First-principles data

AgZn<sub>2</sub>ScO<sub>4</sub> (P-3m1, no. 164), temperature: 300; Boltzmann equation in PET-MAD, on a structure that the potential relaxed and DFT didn't; off-diagonal fraction κ<sub>OD</sub>/κ<sub>L</sub> at 300 K (phonon Boltzmann transport, MLFF): 1.06 %; four-phonon scattering rate normalized to the total rate for heat-carrying phonons at 300 K (BTE with MLP force constants): 11.6 %; cutoff MFP giving half of the total lattice thermal conductivity at 300 K by the BTE with a machine-learned force field: 45.0 nm; phonon thermal conductivity along a at 300 K from the BTE with MLIP force constants: 20.59 W/m·K; b-axis lattice thermal conductivity at 300 K (machine-learned interatomic potential, phonon BTE): 20.59 W/m·K; κ<sub>L</sub>,c(300 K) from MLIP + phonon BTE: 10.88 W/m·K
AlSbO<sub>4</sub> (I4<sub>1</sub>md, no. 109), temperature: 300; Boltzmann equation in PET-MAD, on a structure that the potential relaxed and DFT didn't; off-diagonal fraction κ<sub>OD</sub>/κ<sub>L</sub> at 300 K (phonon Boltzmann transport, MLFF): 1.66 %; four-phonon scattering rate normalized to the total rate for heat-carrying phonons at 300 K (BTE with MLP force constants): 2.2 %; cutoff MFP giving half of the total lattice thermal conductivity at 300 K by the BTE with a machine-learned force field: 64.4 nm; phonon thermal conductivity along a at 300 K from the BTE with MLIP force constants: 24.43 W/m·K; b-axis lattice thermal conductivity at 300 K (machine-learned interatomic potential, phonon BTE): 24.43 W/m·K; κ<sub>L</sub>,c(300 K) from MLIP + phonon BTE: 32.38 W/m·K
Rb2SrBeI4Br2 (Cmc21), temperature: 300; Boltzmann equation in PET-MAD, on a structure that the potential relaxed and DFT didn't; off-diagonal fraction κ<sub>OD</sub>/κ<sub>L</sub> at 300 K (phonon Boltzmann transport, MLFF): 44.67 %; four-phonon scattering rate normalized to the total rate for heat-carrying phonons at 300 K (BTE with MLP force constants): 15.2 %; cutoff MFP giving half of the total lattice thermal conductivity at 300 K by the BTE with a machine-learned force field: 7.2 nm; phonon thermal conductivity along a at 300 K from the BTE with MLIP force constants: 0.22 W/m·K; b-axis lattice thermal conductivity at 300 K (machine-learned interatomic potential, phonon BTE): 0.25 W/m·K; κ<sub>L</sub>,c(300 K) from MLIP + phonon BTE: 0.31 W/m·K
VFeRuAl (F-43m, no. 216), temperature: 300; Boltzmann equation in PET-MAD, on a structure that the potential relaxed and DFT didn't; off-diagonal fraction κ<sub>OD</sub>/κ<sub>L</sub> at 300 K (phonon Boltzmann transport, MLFF): 0.30 %; four-phonon scattering rate normalized to the total rate for heat-carrying phonons at 300 K (BTE with MLP force constants): 3.9 %; cutoff MFP giving half of the total lattice thermal conductivity at 300 K by the BTE with a machine-learned force field: 73.2 nm; phonon thermal conductivity along a at 300 K from the BTE with MLIP force constants: 34.82 W/m·K; b-axis lattice thermal conductivity at 300 K (machine-learned interatomic potential, phonon BTE): 34.82 W/m·K; κ<sub>L</sub>,c(300 K) from MLIP + phonon BTE: 34.82 W/m·K
CuGeF<sub>6</sub> (P-1, no. 2), temperature: 300; Boltzmann equation in PET-MAD, on a structure that the potential relaxed and DFT didn't; off-diagonal fraction κ<sub>OD</sub>/κ<sub>L</sub> at 300 K (phonon Boltzmann transport, MLFF): 7.67 %; four-phonon scattering rate normalized to the total rate for heat-carrying phonons at 300 K (BTE with MLP force constants): 13.8 %; cutoff MFP giving half of the total lattice thermal conductivity at 300 K by the BTE with a machine-learned force field: 12.5 nm; phonon thermal conductivity along a at 300 K from the BTE with MLIP force constants: 4.00 W/m·K; b-axis lattice thermal conductivity at 300 K (machine-learned interatomic potential, phonon BTE): 3.94 W/m·K; κ<sub>L</sub>,c(300 K) from MLIP + phonon BTE: 6.03 W/m·K
SnGeO<sub>4</sub> (Cmmm, no. 65), temperature: 300, grain: 20; Boltzmann equation in PET-MAD, on a structure that the potential relaxed and DFT didn't; off-diagonal fraction κ<sub>OD</sub>/κ<sub>L</sub> at 300 K (phonon Boltzmann transport, MLFF): 0.72 %; four-phonon scattering rate normalized to the total rate for heat-carrying phonons at 300 K (BTE with MLP force constants): 3.6 %; cutoff MFP giving half of the total lattice thermal conductivity at 300 K by the BTE with a machine-learned force field: 65.5 nm; phonon thermal conductivity along a at 300 K from the BTE with MLIP force constants: 35.58 W/m·K; b-axis lattice thermal conductivity at 300 K (machine-learned interatomic potential, phonon BTE): 23.34 W/m·K; κ<sub>L</sub>,c(300 K) from MLIP + phonon BTE: 37.06 W/m·K
ScGa<sub>3</sub>O<sub>3</sub>N<sub>2</sub> (P6<sub>3</sub>/mmc, no. 194), temperature: 300; Boltzmann equation in PET-MAD, on a structure that the potential relaxed and DFT didn't; off-diagonal fraction κ<sub>OD</sub>/κ<sub>L</sub> at 300 K (phonon Boltzmann transport, MLFF): 1.63 %; four-phonon scattering rate normalized to the total rate for heat-carrying phonons at 300 K (BTE with MLP force constants): 5.2 %; cutoff MFP giving half of the total lattice thermal conductivity at 300 K by the BTE with a machine-learned force field: 66.0 nm; phonon thermal conductivity along a at 300 K from the BTE with MLIP force constants: 28.75 W/m·K; b-axis lattice thermal conductivity at 300 K (machine-learned interatomic potential, phonon BTE): 28.75 W/m·K; κ<sub>L</sub>,c(300 K) from MLIP + phonon BTE: 15.64 W/m·K
LaAsO<sub>4</sub> (I4<sub>1</sub>/amd, no. 141), temperature: 300; Boltzmann equation in PET-MAD, on a structure that the potential relaxed and DFT didn't; off-diagonal fraction κ<sub>OD</sub>/κ<sub>L</sub> at 300 K (phonon Boltzmann transport, MLFF): 3.83 %; four-phonon scattering rate normalized to the total rate for heat-carrying phonons at 300 K (BTE with MLP force constants): 6.2 %; cutoff MFP giving half of the total lattice thermal conductivity at 300 K by the BTE with a machine-learned force field: 32.4 nm; phonon thermal conductivity along a at 300 K from the BTE with MLIP force constants: 7.18 W/m·K; b-axis lattice thermal conductivity at 300 K (machine-learned interatomic potential, phonon BTE): 7.18 W/m·K; κ<sub>L</sub>,c(300 K) from MLIP + phonon BTE: 11.59 W/m·K
HgCd<sub>2</sub>ZnSe<sub>4</sub> (P-4m2, no. 115), temperature: 300; Boltzmann equation in PET-MAD, on a structure that the potential relaxed and DFT didn't; off-diagonal fraction κ<sub>OD</sub>/κ<sub>L</sub> at 300 K (phonon Boltzmann transport, MLFF): 8.08 %; four-phonon scattering rate normalized to the total rate for heat-carrying phonons at 300 K (BTE with MLP force constants): 25.7 %; cutoff MFP giving half of the total lattice thermal conductivity at 300 K by the BTE with a machine-learned force field: 9.1 nm; phonon thermal conductivity along a at 300 K from the BTE with MLIP force constants: 1.44 W/m·K; b-axis lattice thermal conductivity at 300 K (machine-learned interatomic potential, phonon BTE): 1.44 W/m·K; κ<sub>L</sub>,c(300 K) from MLIP + phonon BTE: 0.79 W/m·K
CsCuO (I4/mmm), temperature: 300; Boltzmann equation in PET-MAD, on a structure that the potential relaxed and DFT didn't; off-diagonal fraction κ<sub>OD</sub>/κ<sub>L</sub> at 300 K (phonon Boltzmann transport, MLFF): 11.00 %; four-phonon scattering rate normalized to the total rate for heat-carrying phonons at 300 K (BTE with MLP force constants): 9.0 %; cutoff MFP giving half of the total lattice thermal conductivity at 300 K by the BTE with a machine-learned force field: 15.3 nm; phonon thermal conductivity along a at 300 K from the BTE with MLIP force constants: 1.17 W/m·K; b-axis lattice thermal conductivity at 300 K (machine-learned interatomic potential, phonon BTE): 1.17 W/m·K; κ<sub>L</sub>,c(300 K) from MLIP + phonon BTE: 1.45 W/m·K
ScAsO<sub>4</sub> (I4<sub>1</sub>/amd, no. 141), temperature: 300; Boltzmann equation in PET-MAD, on a structure that the potential relaxed and DFT didn't; off-diagonal fraction κ<sub>OD</sub>/κ<sub>L</sub> at 300 K (phonon Boltzmann transport, MLFF): 4.66 %; four-phonon scattering rate normalized to the total rate for heat-carrying phonons at 300 K (BTE with MLP force constants): 6.4 %; cutoff MFP giving half of the total lattice thermal conductivity at 300 K by the BTE with a machine-learned force field: 26.7 nm; phonon thermal conductivity along a at 300 K from the BTE with MLIP force constants: 9.35 W/m·K; b-axis lattice thermal conductivity at 300 K (machine-learned interatomic potential, phonon BTE): 9.35 W/m·K; κ<sub>L</sub>,c(300 K) from MLIP + phonon BTE: 13.49 W/m·K
NaAlBiSb3 (Pnma), temperature: 300; Boltzmann equation in PET-MAD, on a structure that the potential relaxed and DFT didn't; off-diagonal fraction κ<sub>OD</sub>/κ<sub>L</sub> at 300 K (phonon Boltzmann transport, MLFF): 18.20 %; four-phonon scattering rate normalized to the total rate for heat-carrying phonons at 300 K (BTE with MLP force constants): 19.3 %; cutoff MFP giving half of the total lattice thermal conductivity at 300 K by the BTE with a machine-learned force field: 4.6 nm; phonon thermal conductivity along a at 300 K from the BTE with MLIP force constants: 0.35 W/m·K; b-axis lattice thermal conductivity at 300 K (machine-learned interatomic potential, phonon BTE): 0.96 W/m·K; κ<sub>L</sub>,c(300 K) from MLIP + phonon BTE: 0.30 W/m·K
Zn2Ge3O8 (P4332), temperature: 300; Boltzmann equation in PET-MAD, on a structure that the potential relaxed and DFT didn't; off-diagonal fraction κ<sub>OD</sub>/κ<sub>L</sub> at 300 K (phonon Boltzmann transport, MLFF): 4.00 %; four-phonon scattering rate normalized to the total rate for heat-carrying phonons at 300 K (BTE with MLP force constants): 3.0 %; cutoff MFP giving half of the total lattice thermal conductivity at 300 K by the BTE with a machine-learned force field: 144.1 nm; phonon thermal conductivity along a at 300 K from the BTE with MLIP force constants: 11.16 W/m·K; b-axis lattice thermal conductivity at 300 K (machine-learned interatomic potential, phonon BTE): 11.16 W/m·K; κ<sub>L</sub>,c(300 K) from MLIP + phonon BTE: 11.16 W/m·K
TaON (P2<sub>1</sub>/c, no. 14), temperature: 300; Boltzmann equation in PET-MAD, on a structure that the potential relaxed and DFT didn't; off-diagonal fraction κ<sub>OD</sub>/κ<sub>L</sub> at 300 K (phonon Boltzmann transport, MLFF): 1.50 %; four-phonon scattering rate normalized to the total rate for heat-carrying phonons at 300 K (BTE with MLP force constants): 2.5 %; cutoff MFP giving half of the total lattice thermal conductivity at 300 K by the BTE with a machine-learned force field: 50.7 nm; phonon thermal conductivity along a at 300 K from the BTE with MLIP force constants: 20.07 W/m·K; b-axis lattice thermal conductivity at 300 K (machine-learned interatomic potential, phonon BTE): 22.10 W/m·K; κ<sub>L</sub>,c(300 K) from MLIP + phonon BTE: 20.93 W/m·K
SrV<sub>4</sub>O<sub>9</sub> (P4/n, no. 85), temperature: 300; Boltzmann equation in PET-OMat, on a structure that the potential relaxed and DFT didn't; off-diagonal fraction κ<sub>OD</sub>/κ<sub>L</sub> at 300 K (phonon Boltzmann transport, MLFF): 7.10 %; four-phonon scattering rate normalized to the total rate for heat-carrying phonons at 300 K (BTE with MLP force constants): 7.2 %; cutoff MFP giving half of the total lattice thermal conductivity at 300 K by the BTE with a machine-learned force field: 29.4 nm; phonon thermal conductivity along a at 300 K from the BTE with MLIP force constants: 5.84 W/m·K; b-axis lattice thermal conductivity at 300 K (machine-learned interatomic potential, phonon BTE): 5.84 W/m·K; κ<sub>L</sub>,c(300 K) from MLIP + phonon BTE: 2.82 W/m·K
NaLuFeH<sub>6</sub> (F-43m, no. 216), temperature: 300; Boltzmann equation in PET-MAD, on a structure that the potential relaxed and DFT didn't; off-diagonal fraction κ<sub>OD</sub>/κ<sub>L</sub> at 300 K (phonon Boltzmann transport, MLFF): 1.00 %; four-phonon scattering rate normalized to the total rate for heat-carrying phonons at 300 K (BTE with MLP force constants): 7.0 %; cutoff MFP giving half of the total lattice thermal conductivity at 300 K by the BTE with a machine-learned force field: 52.0 nm; phonon thermal conductivity along a at 300 K from the BTE with MLIP force constants: 10.88 W/m·K; b-axis lattice thermal conductivity at 300 K (machine-learned interatomic potential, phonon BTE): 10.88 W/m·K; κ<sub>L</sub>,c(300 K) from MLIP + phonon BTE: 10.88 W/m·K
AlWO<sub>4</sub> (C2/m, no. 12), temperature: 300, grain: 50; Boltzmann equation in PET-MAD, on a structure that the potential relaxed and DFT didn't; off-diagonal fraction κ<sub>OD</sub>/κ<sub>L</sub> at 300 K (phonon Boltzmann transport, MLFF): 1.48 %; four-phonon scattering rate normalized to the total rate for heat-carrying phonons at 300 K (BTE with MLP force constants): 2.7 %; cutoff MFP giving half of the total lattice thermal conductivity at 300 K by the BTE with a machine-learned force field: 62.9 nm; phonon thermal conductivity along a at 300 K from the BTE with MLIP force constants: 24.61 W/m·K; b-axis lattice thermal conductivity at 300 K (machine-learned interatomic potential, phonon BTE): 42.56 W/m·K; κ<sub>L</sub>,c(300 K) from MLIP + phonon BTE: 23.64 W/m·K
KZnAlAs<sub>2</sub> (I-4m2, no. 119), temperature: 300; Boltzmann equation in PET-MAD, on a structure that the potential relaxed and DFT didn't; off-diagonal fraction κ<sub>OD</sub>/κ<sub>L</sub> at 300 K (phonon Boltzmann transport, MLFF): 2.50 %; four-phonon scattering rate normalized to the total rate for heat-carrying phonons at 300 K (BTE with MLP force constants): 17.6 %; cutoff MFP giving half of the total lattice thermal conductivity at 300 K by the BTE with a machine-learned force field: 21.9 nm; phonon thermal conductivity along a at 300 K from the BTE with MLIP force constants: 4.38 W/m·K; b-axis lattice thermal conductivity at 300 K (machine-learned interatomic potential, phonon BTE): 4.38 W/m·K; κ<sub>L</sub>,c(300 K) from MLIP + phonon BTE: 1.08 W/m·K
SrNd2BeO5 (I4/mcm), temperature: 300; Boltzmann equation in PET-OMat, on a structure that the potential relaxed and DFT didn't; off-diagonal fraction κ<sub>OD</sub>/κ<sub>L</sub> at 300 K (phonon Boltzmann transport, MLFF): 18.85 %; four-phonon scattering rate normalized to the total rate for heat-carrying phonons at 300 K (BTE with MLP force constants): 18.2 %; cutoff MFP giving half of the total lattice thermal conductivity at 300 K by the BTE with a machine-learned force field: 4.3 nm; phonon thermal conductivity along a at 300 K from the BTE with MLIP force constants: 2.70 W/m·K; b-axis lattice thermal conductivity at 300 K (machine-learned interatomic potential, phonon BTE): 2.70 W/m·K; κ<sub>L</sub>,c(300 K) from MLIP + phonon BTE: 3.05 W/m·K
NaB<sub>5</sub>C (P4mm, no. 99), temperature: 300; Boltzmann equation in PET-MAD, on a structure that the potential relaxed and DFT didn't; off-diagonal fraction κ<sub>OD</sub>/κ<sub>L</sub> at 300 K (phonon Boltzmann transport, MLFF): 2.72 %; four-phonon scattering rate normalized to the total rate for heat-carrying phonons at 300 K (BTE with MLP force constants): 16.3 %; cutoff MFP giving half of the total lattice thermal conductivity at 300 K by the BTE with a machine-learned force field: 14.6 nm; phonon thermal conductivity along a at 300 K from the BTE with MLIP force constants: 15.41 W/m·K; b-axis lattice thermal conductivity at 300 K (machine-learned interatomic potential, phonon BTE): 15.41 W/m·K; κ<sub>L</sub>,c(300 K) from MLIP + phonon BTE: 17.28 W/m·K
Lu<sub>2</sub>MnO<sub>4</sub> (Fd-3m, no. 227), temperature: 300, grain: 50; Boltzmann equation in PET-OMat, on a structure that the potential relaxed and DFT didn't; off-diagonal fraction κ<sub>OD</sub>/κ<sub>L</sub> at 300 K (phonon Boltzmann transport, MLFF): 3.82 %; four-phonon scattering rate normalized to the total rate for heat-carrying phonons at 300 K (BTE with MLP force constants): 5.6 %; cutoff MFP giving half of the total lattice thermal conductivity at 300 K by the BTE with a machine-learned force field: 95.9 nm; phonon thermal conductivity along a at 300 K from the BTE with MLIP force constants: 11.42 W/m·K; b-axis lattice thermal conductivity at 300 K (machine-learned interatomic potential, phonon BTE): 11.42 W/m·K; κ<sub>L</sub>,c(300 K) from MLIP + phonon BTE: 11.42 W/m·K
Cu<sub>2</sub>GaAlSe<sub>4</sub> (P-4m2, no. 115), temperature: 300; Boltzmann equation in PET-MAD, on a structure that the potential relaxed and DFT didn't; off-diagonal fraction κ<sub>OD</sub>/κ<sub>L</sub> at 300 K (phonon Boltzmann transport, MLFF): 1.93 %; four-phonon scattering rate normalized to the total rate for heat-carrying phonons at 300 K (BTE with MLP force constants): 14.3 %; cutoff MFP giving half of the total lattice thermal conductivity at 300 K by the BTE with a machine-learned force field: 104.1 nm; phonon thermal conductivity along a at 300 K from the BTE with MLIP force constants: 7.03 W/m·K; b-axis lattice thermal conductivity at 300 K (machine-learned interatomic potential, phonon BTE): 7.03 W/m·K; κ<sub>L</sub>,c(300 K) from MLIP + phonon BTE: 5.53 W/m·K
BaCd<sub>2</sub>Sb<sub>2</sub> (P-3m1, no. 164), temperature: 300; Boltzmann equation in PET-MAD, on a structure that the potential relaxed and DFT didn't; off-diagonal fraction κ<sub>OD</sub>/κ<sub>L</sub> at 300 K (phonon Boltzmann transport, MLFF): 3.87 %; four-phonon scattering rate normalized to the total rate for heat-carrying phonons at 300 K (BTE with MLP force constants): 10.0 %; cutoff MFP giving half of the total lattice thermal conductivity at 300 K by the BTE with a machine-learned force field: 34.6 nm; phonon thermal conductivity along a at 300 K from the BTE with MLIP force constants: 2.55 W/m·K; b-axis lattice thermal conductivity at 300 K (machine-learned interatomic potential, phonon BTE): 2.55 W/m·K; κ<sub>L</sub>,c(300 K) from MLIP + phonon BTE: 1.61 W/m·K
Al<sub>3</sub>Ge<sub>2</sub>Sb<sub>3</sub> (R3m, no. 160), temperature: 300; Boltzmann equation in PET-MAD, on a structure that the potential relaxed and DFT didn't; off-diagonal fraction κ<sub>OD</sub>/κ<sub>L</sub> at 300 K (phonon Boltzmann transport, MLFF): 0.26 %; four-phonon scattering rate normalized to the total rate for heat-carrying phonons at 300 K (BTE with MLP force constants): 16.5 %; cutoff MFP giving half of the total lattice thermal conductivity at 300 K by the BTE with a machine-learned force field: 292.0 nm; phonon thermal conductivity along a at 300 K from the BTE with MLIP force constants: 27.33 W/m·K; b-axis lattice thermal conductivity at 300 K (machine-learned interatomic potential, phonon BTE): 27.33 W/m·K; κ<sub>L</sub>,c(300 K) from MLIP + phonon BTE: 24.69 W/m·K